Task: estimate the PBEsol+DMFT result for Co_{Zr} in c-Zr3N4 (substitution level 1/12).
Answer: largest lasting moment of a d shell in the paramagnet 0.623 μB and largest instantaneous moment of a d shell 1.501 μB

Q: What does LAK give for CdHg2Se3 (cadmium mercury selenide) (space group Cmc21)?
A: The volume is 31.2 Å³ per atom.

Task: estimate the r2SCAN+SOC result for the (11-20) facet of Be2HgZnTe4 (beryllium mercury zinc telluride) (space group P3m1) (film 4.2 angstroms in thickness) (remark: doubtful: it includes the strain energy of another functional's geometry).
Answer: surface energy 0.16 J/m²

Task: estimate the hybrid DFT (HSE06) result for a neutral Mo vacancy in Zr2MoRh (space group P4/mmm) (32-atom cell, from the pure elements) (remark: doubtful: it includes the strain energy of another functional's geometry).
Answer: defect formation energy 1.96 eV

Q: What does DFT (LDA) give for SrAu4In (space group F-43m)?
A: The density of states within about 0.4 eV of the Fermi level is 0.484 states/eV per atom.

Q: What does DFT (r2SCAN) give for the ordered Sc0.5Al0.5N(11-20) surface (space group P3m1) (film 6.6 angstroms in thickness)?
A: The calculated band gap is 2.82 eV.

Q: What does r2SCAN+D3(BJ) give for BiSb3Te6 (space group Pm)?
A: The lattice constant a is 7.463 Å, the lattice constant b is 4.301 Å, the lattice constant c is 10.77 Å, the density is 6.604 g/cm³, the mean distance to the nearest neighbour is 3.013 Å and the β of the conventional cell is 102.9 °.

Q: What does hybrid DFT (HSE06) give for P_{As} in H2CuFe2As2O10 (space group P-1) (substitution level 1/4) (remark: not the ground state; doubtful)?
A: The calculated widest gap near the Fermi level is 3.509 eV, the calculated gap between filled and empty levels is 3.509 eV, the net spin moment of the cell is 18 μB and the largest spin moment on one atom is 4.266 μB.